Computed values

Calculations on the gas-phase dissociative ionization e⁻ + AlH3(OMe2) → AlH2(OMe2) + H⁺ + 2 e⁻ with B2GP-PLYP-D3(BJ)//ωB97X-D3(BJ) (remark: not checked against measurements) yield a thermochemical threshold E<sub>th</sub>(0 K) of 17.24 eV.
With B2GP-PLYP-D3(BJ)//ωB97X-D3(BJ), we obtain for the dipolar dissociation (DD) channel e⁻ + IrO<sub>2</sub>Cl<sub>2</sub> → O⁻ + [IrOCl<sub>2</sub>]⁺ + e⁻ (gas phase) (remark: not checked against measurements; spin-contaminated) a thermochemical threshold E<sub>th</sub>(0 K) of 11.15 eV.
With PBE0-D3(BJ)//ωB97X-D3(BJ), we obtain for the gas-phase dissociative ionization e⁻ + Al(SiMe3)Cl2 → Al(SiMe3)Cl + Cl⁺ + 2 e⁻ (remark: not checked against measurements) a thermochemical threshold E<sub>th</sub>(0 K) of 17.86 eV.
With PBE0-D3(BJ)//ωB97X-D3(BJ), we obtain for the gas-phase dissociative ionization e⁻ + SiBr(OMe) → SiBr⁺ + OCH3 + 2 e⁻ (remark: not checked against measurements) a thermochemical threshold E<sub>th</sub>(0 K) of 11.90 eV.
With B2GP-PLYP-D3(BJ)//ωB97X-D3(BJ), we obtain for the gas-phase dissociative ionization e⁻ + TaCl4(O2CH) → TaCl4⁺ + O2CH + 2 e⁻ (remark: not checked against measurements) a thermochemical threshold E<sub>th</sub>(0 K) of 11.55 eV.
Calculations on the gas-phase ion-pair formation e⁻ + disilazane → SiH3NH⁺ (rearranged) + SiH3⁻ + e⁻ with r2SCAN-D4//ωB97X-D3(BJ) (remark: not checked against measurements) yield a thermochemical threshold E<sub>th</sub>(0 K) of 9.04 eV.
Calculations on dissociative electron capture by gaseous WOBr<sub>4</sub> to give WOBr<sub>3</sub> + Br⁻ with PBE0-D3(BJ)//ωB97X-D3(BJ) (remark: not checked against measurements) yield a thermochemical threshold E<sub>th</sub>(0 K) of -1.08 eV.
Calculations on the ionizing collision of an electron with a free InF<sub>2</sub>I molecule producing InF<sub>2</sub> + I⁺ + 2e with B2GP-PLYP-D3(BJ)//ωB97X-D3(BJ) (remark: not checked against measurements) yield a thermochemical threshold E<sub>th</sub>(0 K) of 12.89 eV.
Calculations on the gas-phase dissociative electron attachment e⁻ + MoO(acac)2 → MoO(acac)⁻ + acac (acac: acetylacetonato) with r2SCAN-D4//ωB97X-D3(BJ) (remark: not checked against measurements) yield a thermochemical threshold E<sub>th</sub>(0 K) of 2.94 eV.
With r2SCAN-D4//ωB97X-D3(BJ), we obtain for the gas-phase ion-pair formation e⁻ + SiCl2(OiPr) → SiCl2⁻ + OiPr⁺ (rearranged) + e⁻ (remark: not checked against measurements) a thermochemical threshold E<sub>th</sub>(0 K) of 7.56 eV.
With B2GP-PLYP-D3(BJ)//ωB97X-D3(BJ), we obtain for the gas-phase ion-pair formation e⁻ + AlCl(NMe2) → Al(NMe2)⁺ + Cl⁻ + e⁻ (remark: not checked against measurements) a thermochemical threshold E<sub>th</sub>(0 K) of 7.61 eV.
Calculations on the gas-phase dissociative ionization e⁻ + ZnCl(NEtMe) → ZnCl⁺ + NEtMe + 2 e⁻ with CCSD(T)//ωB97X-D3(BJ) (remark: not checked against measurements) yield a thermochemical threshold E<sub>th</sub>(0 K) of 12.03 eV.
With B2GP-PLYP-D3(BJ)//ωB97X-D3(BJ), we obtain for the gas-phase ion-pair formation e⁻ + SnCl2(NEtMe) → SnCl(NEtMe)⁺ + Cl⁻ + e⁻ (remark: not checked against measurements) a thermochemical threshold E<sub>th</sub>(0 K) of 6.43 eV.
With r2SCAN-D4//ωB97X-D3(BJ), we obtain for the ionizing collision of an electron with a free GeH<sub>2</sub>Br molecule producing GeH<sub>2</sub> + Br⁺ + 2e (remark: not checked against measurements) a thermochemical threshold E<sub>th</sub>(0 K) of 14.55 eV.
With B2GP-PLYP-D3(BJ)//ωB97X-D3(BJ), we obtain for the dipolar dissociation (DD) channel e⁻ + MoS<sub>2</sub> → S⁻ + [MoS]⁺ + e⁻ (gas phase) (remark: not checked against measurements; spin-contaminated) a thermochemical threshold E<sub>th</sub>(0 K) of 10.32 eV.
With B2GP-PLYP-D3(BJ)//ωB97X-D3(BJ), we obtain for the gas-phase dissociative ionization e⁻ + Se(SiH3)Cl → SeCl⁺ + SiH3 + 2 e⁻ (remark: not checked against measurements) a thermochemical threshold E<sub>th</sub>(0 K) of 12.25 eV.